{"compound": "ordered LuTa0.5Nb0.5O4", "space_group": "P2, No. 3", "method": "r²SCAN", "remark": "doubtful", "electron effective mass [m_e]": 4.45}
{"compound": "ZrNiCuAl", "space_group": "P-6m2, No. 187", "method": "WC", "density of states within about 0.4 eV of the Fermi level [states/eV per atom]": 0.576}